Calculations on Ag2CdSe4Sn (Pm, no. 6) with r2SCAN+rVV10 yield an elongation of the Wulff polyhedron of 1.05, a Wulff shape flatness of 1.252, a largest {hkl} Wulff area fraction of 19 %, a surface energy weighted by Wulff facet area fractions of 0.39 J m⁻², a formation energy E_f of 5 nm NPs of -0.245 eV atom⁻¹ and a Wulff shape sphericity Ψ of 0.94. With r2SCAN, we obtain for NZr4 (Cmce, no. 64) an elongation of the Wulff polyhedron of 1.04, a Wulff shape flatness of 1.09, a largest {hkl} Wulff area fraction of 36 %, a surface energy weighted by Wulff facet area fractions of 1.923 J m⁻², a formation energy E_f of 5 nm NPs of -0.536 eV atom⁻¹ and a Wulff shape sphericity Ψ of 0.96. With r2SCAN+D4, we obtain for Nb3Te2 (I4/mmm) an elongation of the Wulff polyhedron of 1, a Wulff shape flatness of 4.42, a largest {hkl} Wulff area fraction of 68 %, a surface energy weighted by Wulff facet area fractions of 0.41 J m⁻², a formation energy E_f of 5 nm NPs of -0.317 eV atom⁻¹ and a Wulff shape sphericity Ψ of 0.66. Calculations on Pd2AgAu (R3m) with r2SCAN yield an elongation of the Wulff polyhedron of 1, a Wulff shape flatness of 1.2, a largest {hkl} Wulff area fraction of 44 %, a surface energy weighted by Wulff facet area fractions of 1.195 J m⁻², a formation energy E_f of 5 nm NPs of 0.109 eV atom⁻¹ and a Wulff shape sphericity Ψ of 0.91. Calculations on Sc5Si2Te2 (Cmce) with r2SCAN yield an elongation of the Wulff polyhedron of 1, a Wulff shape flatness of 2.328, a largest {hkl} Wulff area fraction of 53 %, a surface energy weighted by Wulff facet area fractions of 0.72 J m⁻², a formation energy E_f of 5 nm NPs of -0.919 eV atom⁻¹ and a Wulff shape sphericity Ψ of 0.81. Calculations on cryolite-type CrF6Na3 with r2SCAN+rVV10 yield an elongation of the Wulff polyhedron of 1.03, a Wulff shape flatness of 1.04, a largest {hkl} Wulff area fraction of 27 %, a surface energy weighted by Wulff facet area fractions of 0.66 J m⁻², a formation energy E_f of 5 nm NPs of -3.064 eV atom⁻¹ and a Wulff shape sphericity Ψ of 0.93. Calculations on CuLa2Si2 (C2/m, no. 12) with r2SCAN yield an elongation of the Wulff polyhedron of 1.13, a Wulff shape flatness of 1.187, a largest {hkl} Wulff area fraction of 30 %, a surface energy weighted by Wulff facet area fractions of 0.94 J m⁻², a formation energy E_f of 5 nm NPs of -0.523 eV atom⁻¹ and a Wulff shape sphericity Ψ of 0.90. Calculations on CaPdBi (Pnma) with r2SCAN+rVV10 yield an elongation of the Wulff polyhedron of 1.04, a Wulff shape flatness of 1.16, a largest {hkl} Wulff area fraction of 30 %, a surface energy weighted by Wulff facet area fractions of 0.902 J m⁻², a formation energy E_f of 5 nm NPs of -0.653 eV atom⁻¹ and a Wulff shape sphericity Ψ of 0.95. With r2SCAN, we obtain for Fe3Ni13 (P-6m2) an elongation of the Wulff polyhedron of 1, a Wulff shape flatness of 1.04, a largest {hkl} Wulff area fraction of 37 %, a surface energy weighted by Wulff facet area fractions of 2.35 J m⁻², a formation energy E_f of 5 nm NPs of 0.122 eV atom⁻¹ and a Wulff shape sphericity Ψ of 0.94. With r2SCAN, we obtain for Ho3PdGe3 (C2/m) an elongation of the Wulff polyhedron of 1.1, a Wulff shape flatness of 1.133, a largest {hkl} Wulff area fraction of 22 %, a surface energy weighted by Wulff facet area fractions of 1.23 J m⁻², a formation energy E_f of 5 nm NPs of -0.800 eV atom⁻¹ and a Wulff shape sphericity Ψ of 0.93. Calculations on B4Mg (Pnma, no. 62) with r2SCAN+rVV10 yield an elongation of the Wulff polyhedron of 1, a Wulff shape flatness of 1.24, a largest {hkl} Wulff area fraction of 31 %, a surface energy weighted by Wulff facet area fractions of 2.30 J m⁻², a formation energy E_f of 5 nm NPs of -0.012 eV atom⁻¹ and a Wulff shape sphericity Ψ of 0.95. With r2SCAN+rVV10, we obtain for CdHg2SeTe2 (Cmc21, no. 36) an elongation of the Wulff polyhedron of 1.49, a Wulff shape flatness of 1.14, a largest {hkl} Wulff area fraction of 40 %, a surface energy weighted by Wulff facet area fractions of 0.295 J m⁻², a formation energy E_f of 5 nm NPs of -0.233 eV atom⁻¹ and a Wulff shape sphericity Ψ of 0.90. Calculations on F5Na2Pd (C2/m, no. 12) with r2SCAN+rVV10 yield an elongation of the Wulff polyhedron of 1.13 and a largest {hkl} Wulff area fraction of 39 %. With r2SCAN, we obtain for OTa (Pm-3m, no. 221) an elongation of the Wulff polyhedron of 1, a Wulff shape flatness of 1, a largest {hkl} Wulff area fraction of 52 %, a surface energy weighted by Wulff facet area fractions of 1.998 J m⁻², a formation energy E_f of 5 nm NPs of -1.961 eV atom⁻¹ and a Wulff shape sphericity Ψ of 0.92. With r2SCAN, we obtain for Ga3Mg2Mn (Cmcm, no. 63) an elongation of the Wulff polyhedron of 1.155, a Wulff shape flatness of 1.15, a largest {hkl} Wulff area fraction of 31 %, a surface energy weighted by Wulff facet area fractions of 0.93 J m⁻², a formation energy E_f of 5 nm NPs of -0.079 eV atom⁻¹ and a Wulff shape sphericity Ψ of 0.95. With r2SCAN, we obtain for BCuPt2 (Cmcm, no. 63) an elongation of the Wulff polyhedron of 1.25, a Wulff shape flatness of 1.1, a largest {hkl} Wulff area fraction of 38 %, a surface energy weighted by Wulff facet area fractions of 1.539 J m⁻², a formation energy E_f of 5 nm NPs of -0.101 eV atom⁻¹ and a Wulff shape sphericity Ψ of 0.93.